With PBEsol ΔSCF on r2SCAN+rVV10 geometries, we obtain for a surface Zn atom (bonded to 3 O, and to F of the adsorbate; level with the adsorbate-free surface's top heavy atom; Zn-O 1.89 to 2.02 Å, Zn-adsorbate F 2.07 Å) beside reacted HF (split into F (on Zn) and H (on O)) on wurtzite (B4) ZnO with a bare (10-10) surface (surface concentration Γ = 0.75 nm⁻²) (remark: its lab check passed, but had no case like this; other products may be lower) a Zn 2p3/2 core-level shift with respect to the substrate line of 0.27 eV.